crystal; case; method; remark; electric quadrupole coupling constant C_Q of the O-17 nucleus [MHz]; η (EFG)
InGaZnO4 in the amorphous state; "O atom (bonded to 1 In, 1 Ga and 1 Zn; 3.60 Å from the defect) at an O vacancy (charge +2; the missing O was bonded to 1 In, 1 Ga and 1 Zn; nearest metals Ga at 2.1 Å, Zn at 2.1 Å, In at 2.5 Å, Ga at 3.0 Å and Zn at 3.4 Å)"; r2SCAN meta-GGA; "such values missed their lab check; a learned potential made the glass"; 5.53; 0.59